First-principles data

* InGaZnO$_4$ (amorphous, quench rate = 3 K/ps), Zn atom (bonded to 5 O; 3.76 Å from the defect) at an O vacancy with one H 3.4 Å away (charge -1; as H on metal; the missing O was bonded to 2 Ga and 2 Zn; the metals nearest to the vacant site are Zn at 1.3 Å, Zn at 1.6 Å, Ga at 2.3 Å, In at 2.8 Å and Ga at 3.2 Å): r2SCAN meta-GGA (remark: such values missed their lab check; a learned potential made the glass; it may ionize in a larger cell; metals trap two of the electrons, and in HSE06 such forms are almost never as stable as charge +1) ⁶⁷Zn quadrupole coupling constant (C_Q) 12.7 MHz, electric field gradient asymmetry parameter 0.53
* surface decomposition of SiClI* to SiI* + Cl* on the Si termination of Mo$_5$Si$_3$(110): harmonic transition-state theory on r2SCAN+rVV10//rev-vdW-DF2 (remark: the same calculation in rev-vdW-DF2 missed its lab check on barriers) log10 k$_f$(200 °C) in s⁻¹ 3.5, log10 k$_f$(300 °C) in s⁻¹ 5.1, log10 k$_f$(400 °C) in s⁻¹ 6.2, log10 of the reverse rate constant in s⁻¹ at 300 °C, per site at unit coverages 1.8
* amorphous SiO$_2$ surface with OH at an areal density of 4.1 nm⁻², O atom (in C2H7O2Si; bonded to H and Si; donating an H bond to O) of the adsorbed product of the step O-SiMe(OMe)2* + H2O → O-SiMe(OH)(OMe)* + MeOH (earlier: SiMe(OMe)3 binds at O-H and loses OMe as MeOH), coverage 0.69 per nm²: HSE06 ΔSCF on r2SCAN+rVV10 geometries (remark: not checked against measurements; one small patch, and a learned potential made the glass; the surface is metastable, as it has a lower form; the product may have lower forms) O 1s CLS relative to O coordinated to 2 H in an isolated H$_2$O molecule -2.00 eV
* 2H-MoTe$_2$ (P63/mmc) substitutionally doped with ruthenium to 5.4×10²⁰ cm⁻³ (4.17% of the molybdenum sites), bulk layered crystal, periodic array of neutral dopants, at the undoped r2SCAN+rVV10 lattice, site symmetry mm2, no spin-orbit coupling: r2SCAN on r2SCAN+rVV10 geometries (remark: not checked against measurements; another form is close in energy, and other methods may prefer it) doping-induced valence band edge shift (aligned at the host cores) -0.062 eV, spectral weight P$_{Km}$(k) of the valence band edge state 86 %, percentage contribution of ruthenium to the valence band maximum (VBM) 3.5 %, ΔE$_C$ on doping (host-core aligned) -0.008 eV, remaining spectral weight at the bottom of the conduction band 75 %, CBM weight on Ru 4.8 %
* P-4m2 phase of InAlP$_2$ in which silicon substitutes for 12.5% of the aluminum atoms (1.4×10²¹ dopants per cm³), ordered alloy, periodic array of neutral dopants, at the undoped r2SCAN lattice, no spin-orbit coupling: HSE06 on r2SCAN geometries (remark: not checked against measurements; the sampled k-points may miss some valleys) E$_F$ − E$_C$ (undoped host with the same number of electrons in jellium) 0.437 eV
* bare Cu(111), O atom (bonded to C and Hf, and to Cu of the surface; one of 2 alike) of intact adsorbed Hf(OtBu)4, coverage 0.67 per nm²: PBEsol ΔSCF on r2SCAN+rVV10 geometries (remark: not checked against measurements) core-level O 1s binding-energy shift (relative to O bonded to C and Hf in gaseous Hf(OtBu)4, after adding the adsorbate-free surface's work function) -0.63 eV
* the third transition state in the aqueous oxidation of the Si-H bond of SiH(NH2)2-H (a cluster model of hydrogen-rich nitride or polysilazane) by HO2⁻, 3 further explicit waters, etchant at 1 mol/L, multistep oxidation; at this point: Si-O forms and 2 H transfers: ωB97M-V/SMD//B3LYP-D4 Wiberg bond order between the central Si and the leaving H 0.84, q$_{IAO}$(central Si) 1.26 e, charge of the departing H atom in the intrinsic atomic orbital basis -0.23 e, bond order (Wiberg) of the nascent Si–O bond 0.10
* anatase titanium dioxide [I4$_1$/amd], N incorporated on the O sublattice neighboring N incorporated on the O sublattice, charge +1, spin 1/2, about Cs symmetry, nucleus: O with 3 Ti at 1.92 to 1.99 Å, 2.9 Å from the atom with the most spin, mean of 2 alike: HSE06 hybrid DFT (remark: this charge is never the stable one) Fermi contact hyperfine coupling a$_{iso}$ of ¹⁷O -2.96 MHz, ¹⁷O anisotropic hfi parameter (A∥ − a)/2 -2.58 MHz, nuclear quadrupole coupling constant of ¹⁷O -1.14 MHz, asymmetry parameter η 0.64, site spin magnetisation (Voronoi-cell integration) 0.019 electrons, spin-up minus spin-down p occupation in the atom's PAW sphere 0.009 electrons
* a-InGaZnO (In:Ga:Zn = 2:1:2), In atom (neighbours O at 2.07, 2.08, 2.15, 2.20 and 2.21 Å; nearest metal Zn at 2.97 Å; 7.35 Å from the defect) at an O vacancy holding one H (charge 0; as H on metal; the missing O was bonded to 2 Ga and 1 Zn; nearest metals Ga at 1.7 Å, Zn at 1.9 Å, Ga at 2.3 Å, Zn at 3.0 Å and In at 3.4 Å): LAK on r2SCAN geometries (remark: a learned potential made the glass; it may ionize in a larger cell; this form is never the stable one in HSE06) local s spin magnetization inside the PAW sphere 0.002 electrons, on-site p spin magnetisation within the PAW radius 0.000 electrons, n$_d$↑ − n$_d$↓ in the atom's PAW sphere 0.000 electrons
* hydroxylated monoclinic HfO2(-111), with 2.3 terminal OH and 2.3 bridging OH per nm², surface O atom (bonded to H and Hf, and to Si of the adsorbate; donating an H bond to O; 0.2 Å above the adsorbate-free surface's top heavy atom) beside intact adsorbed SiI4, coverage 0.76 per nm²: PBEsol ΔSCF on r2SCAN+rVV10 geometries (remark: its lab check passed, but had no case like this; partly dissociated, with a bond stretched by over 18%; at best metastable, as a reacted form is lower) BE(O 1s) relative to E$_{vac}$ of the surface prior to adsorption (single-line experimental calibration) 537.66 eV, oxygen 1s core-electron binding energy shift (ΔCEBE) from the same level in the substrate 2.32 eV
* amorphous In-Ga-Zn oxide (In:Ga:Zn = 2:1:3), In atom (bonded to 6 O at 2.11 to 2.24 Å), defect-free, quenched sample 4: r2SCAN with semicore states (remark: such values missed their lab check, which had only other elements; a learned potential made the glass) C_Q(¹¹⁵In) -151 MHz
* elementary step Rh(CH$_2$CHCH$_2$)(CO)$_2$* → Rh(CH$_2$CHCH)(CO)$_2$* + H* on CH$_2$CHCH$_2$-covered Rh(111) with 2.0 preadsorbed CH$_2$CHCH$_2$ per nm², 1.01 nm² cell: rev-vdW-DF2 transition-state C–H bond length for the bond being broken 1.54 Å, magnitude of the imaginary vibrational wavenumber at the saddle point, slab kept rigid 785 cm^-1, net Bader charge of the adsorbate at the transition state -0.60 e, E$_{ZPE}$(TS) − E$_{ZPE}$(IS) -0.23 eV
* [Sn(C$_3$H$_2$O$_4$)(OH)$_3$(H$_2$O)]⁻ dissolved in water, distorted octahedral, singlet, ligand bound by 2 carboxyl O; ligand, in any protonation state: malonate: B3LYP-D4/C-PCM with no outer waters O–H bond length of the H with the most positive partial charge 0.973 Å, ZPE 307.9 kJ/mol, coordination number of Sn 6
* the reaction CH3OH* → CH3* + OH* on Mo(110) precovered with 1.7 PhEt per nm², 1.75 nm² cell, PhEt: ethylbenzene: RPBE//rev-vdW-DF2 (remark: the search may have missed a lower arrangement of the layer) activation barrier for the back reaction starting from separately adsorbed products 2.54 eV, E$_{TS}$ relative to the gas-phase reactant 1.22 eV
* bare, unpassivated (1$\bar{1}$02) surface of the α polymorph of Al$_2$O$_3$, C atom (in C2H5S; bonded to 3 H and C) of reacted EtSH (split into C2H5S (on Al) and H (on O)), coverage 0.82 per nm²: r2SCAN ΔSCF on r2SCAN+rVV10 geometries (remark: its lab check passed, but had no case like this; other products may be lower) BE(C 1s) relative to E$_{vac}$ of the surface prior to adsorption (single-line experimental calibration) 290.00 eV
* (111) surface of diamond covered with hydrogen except at the reaction site, reaction NH3(g) → NH2* + H* (dissociative adsorption) at two neighbouring top atoms (bare C and bare C), 0.88 nm² cell: RPBE//r2SCAN+rVV10 (remark: r2SCAN+rVV10 missed its lab check on barriers; a spin crossing wasn't calculated; its electronic state is in doubt) energy barrier measured from the adsorbed state 0.62 eV, ΔE‡_rev 3.13 eV
* the reaction HCOOH* → COOH* + H* on Ru(0001) precovered with 5.9 CO per nm², 1.02 nm² cell: rev-vdW-DF2 (remark: this method missed its lab check on clean surfaces' barriers; the barrier may be too high, as the path starts above the reactants' lowest state; any barrier to entering the layer is left out) E$_{TS}$ relative to the gas-phase reactant -0.49 eV
* cleavage of the Si–Ge bond by aqueous HF$_2$⁻ in the Si(GeH$_3$)(SiH$_3$)(OH)-GeH$_3$ cluster model of SiGe, 3 further explicit waters, etchant at 1 mol/L, associative path: ωB97M-V/C-PCM//B3LYP-D4 (remark: this method missed its lab check; in ωB97M-V/SMD it lies below a neighboring minimum, so is no barrier from that side) G$_{rel}$ of the 3rd TS (H transfer, T = 25 °C, zero at separated reactants) 36.4 kJ/mol
* otherwise clean InP(111)A (2×2), reaction H* + H* → H2(g) (recombinative desorption) at two bonded surface atoms (In-H and P-H), 1.80 nm² cell: r2SCAN+rVV10 Bader charge of the reacting In atom at the transition state 0.94 e, Bader charge of the reacting P atom at the transition state -0.72 e
* clean RuO$_2$(110) surface, ordered monolayer of the sulfonic acid C6H6O3S (R-SO3H → RSO3* + H*, R = phenyl, H* on a surface anion), 3.4 molecules per nm², 2 per cell: r2SCAN+rVV10 on rev-vdW-DF2 geometries (remark: not checked against measurements; r2SCAN+rVV10's magnetism here may be an artefact; without spin, though the layer may be magnetic) reaction energy per molecule relative to the uncoated surface and gas-phase molecules (negative = favorable) -3.13 eV
* diamond-cubic germanium, substitutional C neighboring substitutional N, net spin 1 μB at charge 0 and 0 μB at charge -1: r2SCAN meta-GGA (remark: such energies were too low in their lab check) vertical emission energy for radiative electron capture at charge state 0 0.17 eV, optical ionization energy (vertical) for electron detrapping from charge -1 0.34 eV, E$_{em}$ for hole capture at q = -1 (vertical, if radiative) 0.11 eV, optical ionization energy (vertical) for hole detrapping from charge 0 0.28 eV
* OsAl [Pm$\bar{3}$m], vacancy-mediated migration of In, on Os's site, paired with a vacancy of Os: optB86b-vdW on r2SCAN geometries (remark: not checked against measurements) solute–vacancy binding enthalpy at 0 K (positive when the pair is bound) 0.23 eV
* bare Al(111), reaction Et* + H* → C2H6 (ligand's removal by adsorbed hydrogen; following C2H6 → Et* + H*), 1.10 nm² cell: transition-state theory on RPBE//r2SCAN+rVV10 (remark: not checked against measurements) log10 of the rate coefficient for crossing the barrier, in s⁻¹, at 100 °C 1.9, log10 of the rate coefficient for crossing the barrier, in s⁻¹, at 200 °C 4.3, log10 of the rate coefficient for crossing the barrier, in s⁻¹, at 300 °C 5.9, log10 of the rate coefficient for crossing the barrier, in s⁻¹, at 400 °C 7.0
* amorphous ternary oxide containing indium and zinc in a mole ratio of 1 to 3, Zn atom (bonded to 4 O; 3.00 Å from the defect) at an O vacancy holding two H (charge 0; as two H on metals; the missing O was bonded to 3 In and 1 Zn; nearest metals In at 1.7 Å, Zn at 2.3 Å, In at 2.4 Å, In at 2.7 Å and In at 3.6 Å): HSE06 on r2SCAN geometries (remark: such values missed their lab check; a learned potential made the glass) ⁶⁷Zn quadrupole coupling constant (C_Q) 21.5 MHz
* bond cleavage in Mo(NH$_3$)(PF$_3$)$_5$* yielding Mo(NH$_2$)(PF$_3$)$_5$* and H* on the Mo/N-terminated (001) facet of β-phase Mo$_2$N: harmonic transition-state theory on r2SCAN+rVV10//rev-vdW-DF2 (remark: the same calculation in rev-vdW-DF2 missed its lab check on barriers) log10 k$_f$(200 °C) in s⁻¹ 7.9, log10 k$_f$(300 °C) in s⁻¹ 8.7, log10 k$_f$(400 °C) in s⁻¹ 9.3, log10 of the reverse rate constant in s⁻¹ at 300 °C, per site at unit coverages -1.6
* H_i defect in amorphous In-Sn oxide, cation ratio In:Sn = 5:1, 155-atom sample no. 2, Fermi level at the conduction band minimum, against ½H2: r2SCAN meta-GGA (remark: a learned potential made the glass; not checked against measurements; corrected for the glass's own relaxation) lowest defect formation energy over all sites, charge state +1 -2.02 eV
* Al(CH$_3$)$_3$ + PH$_3$ → Al(CH$_3$)$_2$(PH$_2$) + CH$_4$ (gas-phase protonolysis): r2SCAN-D4//ωB97X-D3(BJ) ΔH of reaction at 298 K -55.0 kJ/mol
* zero-bias junction of FE Hf$_{0.5}$Zr$_{0.5}$O$_2$(001) (Pca2_1) with N-terminated HfN(111) on both sides, 8 cation planes thick, ordered alloy, rock-salt HfN strained to fit the film, abrupt single-domain model, polarization counted from cubic fluorite, at the interface that the polarization points toward: r2SCAN+rVV10 (remark: not checked against measurements; the electrode is strained by up to 5.3%; an electrode reconstructed; the film reconstructed here) areal density of O(film)–Hf(electrode) contacts 3.8 per nm², shortest O(film)–Hf(electrode) distance 2.08 Å, average length of interfacial contacts between O atoms of the film and Hf atoms of the electrode 2.13 Å, areal density of Hf(film)–Hf(electrode) contacts 6.3 per nm², d$_{min}$(film Hf–electrode Hf) 3.17 Å, mean interfacial contact distance d(Hf–Hf) between film and electrode 3.60 Å
* zinc-blende gallium arsenide [F$\bar{4}$3m], Pd incorporated on the Ga sublattice, net spin 2 μB at charge -1 and 1 μB at charge -2: HISS (remark: the spin is unsure; such values missed their lab check) reorganization energy in charge state -1, from the optimized geometry of charge state -2 0.16 eV, S (q = -1, from the q = -2 geometry) 12, effective mode energy in charge state -1, one-dimensional -1/-2 configuration coordinate 12 meV, reorganization energy in charge state -2, from the optimized geometry of charge state -1 0.15 eV, S (q = -2, from the q = -1 geometry) 12, effective mode energy in charge state -2, one-dimensional -1/-2 configuration coordinate 12 meV
* pristine (110) facet of Ta, ordered monolayer of the alkyne C6H10 (R-C≡CH → RCC* + ½ H2, R = butyl), 5.21 molecules per nm², 2 per cell: BEEF-vdW on rev-vdW-DF2 geometries (remark: not checked against measurements) reaction energy per molecule relative to the uncoated surface and gas-phase molecules (negative = favorable) -3.55 eV, work function of the surface without the monolayer 5.01 eV
* Ge–Si bond cleavage in GeH$_3$-SiH$_3$ (a cluster model of SiGe) by aqueous F⁻ in the presence of NH$_4$⁺, 3 further explicit waters, etchant at 1 mol/L, its parts already together, direct path with no adduct: ωB97M-V/SMD//B3LYP-D4 (remark: this method missed its lab check; no saddle was found, so a constrained structure stands in for it) Gibbs free energy change from the isolated reactants to the first transition state, where the germanium–fluorine bond forms and the germanium–silicon bond breaks, at 25 °C 160.1 kJ/mol, Gibbs free energy of TS2 (Ge–O bond formation) relative to the separated reactants at 25 °C 163.3 kJ/mol
* gaseous B(vinyl), name: vinylboron: G0W0@ωB97X-D3(BJ)//ωB97X-D3(BJ) (remark: not checked against measurements) IE of occupied level 6, numbered from the top with degenerate levels merged 20.3 eV, IE of occupied level 7, numbered from the top with degenerate levels merged 25.5 eV